Crystal & Symmetry & System & Functional & Shortest W–Se separation, defect charge +5 [Å] & Shortest W–Se separation, defect charge +4 [Å] & Shortest W–Se separation, defect charge +2 [Å] & Shortest W–Se separation, defect charge 0 [Å] & Shortest W–Se separation, defect charge -2 [Å] \\
\hline
arsenic selenide & C2/m & W_i center & HSE & 2.40 & 2.43 & 2.27 & 2.34 & 2.28 \\